DFT (PBEsol) gives tetragonal MgPd8 in I4/mmm a single-crystal elastic constant C33 of 228.2 GPa, a single-crystal elastic constant C44 of 91.44 GPa, a νH of 0.344, a polycrystalline P-wave velocity of 4.897 km s⁻¹, an aggregate shear-wave velocity VS of 2.387 km s⁻¹ and a θD from elastic constants of 326.3 K.